Computed values

We ran r2SCAN+rVV10 on KGaGe2S6 [P1] and found that its formation energy is -0.8 eV per atom. We ran DFT-r2SCAN on MnO4Tc [P2/c] and found that its net magnetic moment is 0.0 μB per atom. We ran r2SCAN+rVV10 on ClHg2 [I4/mmm] and found that its density is 9.08 g/cm³, its cohesive energy is 1.39 eV/atom and its states at Fermi level is 0.03 per eV per atom. We ran DFT-PBE on FeO6Ta2 [Immm] and found that its formation energy is -2.4 eV per atom.